First-principles data

a-Ta0.71Ti0.17Ge0.12O2.35
functional: r2SCAN+rVV10
remark: a learned potential made the glass
mass density: 6.468 g/cm3
Young's modulus E: 85.8 GPa
average coordination number of the cations: 5.35
bond length averaged over all bonds: 1.924 Å
energy of formation from the elements: -2.91 eV/atom

a-Se0.83S0.12Sn0.05
functional: r2SCAN with HSE06's shift
remark: a learned potential made the glass; this method failed a lab check: Tauc gap, between like materials
theoretical Eg (Tauc): 1.40 eV

a-Al0.57Hf0.43O1.71
functional: r2SCAN+rVV10
remark: a learned potential made the glass
mass density: 6.437 g/cm3
Young's modulus E: 155 GPa
average coordination number of the cations: 5.46
bond length averaged over all bonds: 1.966 Å
energy of formation from the elements: -3.45 eV/atom

a-Se0.75Sb0.16Sn0.09
functional: DFT (r2SCAN)
remark: a learned potential made the glass
static relative permittivity: 16.3

a-Zr0.79Si0.21Ox
functional: r2SCAN+rVV10
remark: a learned potential made the glass
mass density: 4.884 g/cm3
Young's modulus E: 120 GPa
average coordination number of the cations: 5.93
bond length averaged over all bonds: 2.063 Å
energy of formation from the elements: -3.49 eV/atom

amorphous barium zirconium hafnium oxynitride (Zr/(Ba+Zr+Hf) = 0.33, Hf/(Ba+Zr+Hf) = 0.31, N/(N+O) = 0.3)
functional: r2SCAN with HSE06's shift
remark: a learned potential made the glass
theoretical Eg (Tauc): 3.41 eV
n at 633 nm: 2.172

amorphous Ge38Si25Se37
functional: DFT (r2SCAN)
remark: a learned potential made the glass
static relative permittivity: 13.8

a-Al0.55Ca0.26P0.19O1.56
functional: DFT (r2SCAN)
remark: a learned potential made the glass
static relative permittivity: 8.28

a-Sn0.38In0.26Zn0.22Si0.14O1.65
functional: DFT (r2SCAN)
remark: a learned potential made the glass
static relative permittivity: 12.7

amorphous Ge16Sb16Se68
functional: r2SCAN+rVV10
remark: a learned potential made the glass
mass density: 4.565 g/cm3
Young's modulus E: 15.8 GPa
⟨CN⟩: 2.52
bond length averaged over all bonds: 2.478 Å
energy of formation from the elements: -0.169 eV/atom

a-Al0.55La0.29Nb0.16O1.66
functional: r2SCAN with HSE06's shift
remark: a learned potential made the glass
theoretical Eg (Tauc): 4.82 eV
n at 633 nm: 1.896

a-Te0.69As0.31
functional: r2SCAN with HSE06's shift
remark: a learned potential made the glass; this method failed a lab check: Tauc gap, between like materials
theoretical Eg (Tauc): 0.695 eV

amorphous Zr41Hf32Al27 oxynitride with 17% N
functional: r2SCAN with HSE06's shift
remark: a learned potential made the glass
theoretical Eg (Tauc): 3.92 eV
n at 633 nm: 2.188

amorphous Ti50Mg34Zr16 oxide
functional: r2SCAN+rVV10
remark: a learned potential made the glass
mass density: 4.072 g/cm3
Young's modulus E: 137 GPa
average coordination number of the cations: 5.68
bond length averaged over all bonds: 2.015 Å
energy of formation from the elements: -3.29 eV/atom

a-S0.36Si0.34Ge0.3
functional: r2SCAN+rVV10
remark: a learned potential made the glass
mass density: 3.087 g/cm3
Young's modulus E: 56.3 GPa
⟨CN⟩: 3.27
bond length averaged over all bonds: 2.323 Å
energy of formation from the elements: -0.179 eV/atom

amorphous Al38Zr24Ta21Nb17 oxide
functional: r2SCAN+rVV10
remark: a learned potential made the glass
mass density: 5.379 g/cm3
Young's modulus E: 132 GPa
average coordination number of the cations: 5.65
bond length averaged over all bonds: 1.976 Å
energy of formation from the elements: -3.21 eV/atom

amorphous Ge6Te74Se20
functional: r2SCAN with HSE06's shift
remark: a learned potential made the glass
n at 1550 nm: 4.539

a-Te0.55As0.33Sb0.12
functional: r2SCAN with HSE06's shift
remark: a learned potential made the glass
n at 1550 nm: 4.612

Co-P amorphous alloy (25 at.% P, balance Co)
functional: DFT (r2SCAN)
remark: a learned potential made the glass
mass density: 7.927 g/cm3
⟨CN⟩: 11.8
bond length averaged over all bonds: 2.464 Å
energy of formation from the elements: -0.163 eV/atom

a-Nb0.39La0.37Ti0.24O2.01
functional: r2SCAN+rVV10
remark: a learned potential made the glass
mass density: 5.185 g/cm3
Young's modulus E: 84.8 GPa
average coordination number of the cations: 6.34
bond length averaged over all bonds: 2.199 Å
energy of formation from the elements: -3.35 eV/atom

glassy 64.3HfO2·14.9Ta2O5·16.7SiO2·4.2Y2O3
functional: DFT (r2SCAN)
remark: a learned potential made the glass
static relative permittivity: 15.9

amorphous As29Te40Se31
functional: r2SCAN with HSE06's shift
remark: a learned potential made the glass
n at 1550 nm: 3.876

amorphous Si49Sr27B24 oxide
functional: DFT (r2SCAN)
remark: a learned potential made the glass
static relative permittivity: 6.87

a-Te0.48Ge0.24Sb0.22Si0.06
functional: r2SCAN+D3
remark: a learned potential made the glass
form. energy: 0.0469 eV/atom

a-Mg0.46Si0.42La0.12O1.48
functional: DFT (r2SCAN)
remark: a learned potential made the glass
theoretical band gap including tail states: 4.43 eV

Fe0.54Co0.28Sc0.12Si0.06 amorphous alloy
functional: DFT (r2SCAN)
remark: a learned potential made the glass
mass density: 6.925 g/cm3
⟨CN⟩: 12.5
bond length averaged over all bonds: 2.633 Å
energy of formation from the elements: -0.0342 eV/atom

amorphous Sn12Sb10Te52S26
functional: r2SCAN+rVV10
remark: a learned potential made the glass
mass density: 5.324 g/cm3
Young's modulus E: 23.0 GPa
⟨CN⟩: 2.65
bond length averaged over all bonds: 2.725 Å
energy of formation from the elements: -0.0783 eV/atom

a-Se-Sb-Te (40 at.% Sb and 10 at.% Te, balance Se)
functional: DFT (r2SCAN)
remark: a learned potential made the glass
static relative permittivity: 33.9

Ta0.34Si0.24Al0.21Ti0.21 amorphous alloy
functional: DFT (r2SCAN)
remark: a learned potential made the glass
mass density: 8.586 g/cm3
⟨CN⟩: 12.0
bond length averaged over all bonds: 2.840 Å
energy of formation from the elements: -0.305 eV/atom

a-Zr0.68Al0.17Hf0.15O1.92
functional: DFT (r2SCAN)
remark: a learned potential made the glass
static relative permittivity: 20.6

a-Sn0.46Zn0.32In0.22Ox
functional: r2SCAN+rVV10
remark: a learned potential made the glass
mass density: 6.464 g/cm3
Young's modulus E: 113 GPa
average coordination number of the cations: 5.39
bond length averaged over all bonds: 2.077 Å
energy of formation from the elements: -1.72 eV/atom

a-Si-B (34 at.% B, balance Si, 2.258 g/cc)
functional: r2SCAN+rVV10
remark: a learned potential made the glass
Young's modulus E: 131 GPa
⟨CN⟩: 4.45
bond length averaged over all bonds: 2.144 Å
energy of formation from the elements: 0.318 eV/atom
scalar pressure: -3.6 GPa